bare TiN(100), surface Ti atom (bonded to 5 N, and to I of the adsorbate; level with the adsorbate-free surface's top heavy atom; one of 2 alike) beside intact adsorbed SiH2I2, coverage 0.86 per nm² by r²SCAN ΔSCF on r²SCAN+rVV10 geometries (remark: its lab check passed, but had no case like this; partly dissociated, with a bond stretched by over 18%; its calibration, in a metal, may not carry over) -> binding energy Eb of the titanium 2p3/2 level with respect to the Fermi energy after calibration to one experimental line 454.99 eV